Task: estimate the DFT (PBEsol) result for ZnInGeAs3 (space group Cm).
Answer: cell volume per atom 24 Å3/atom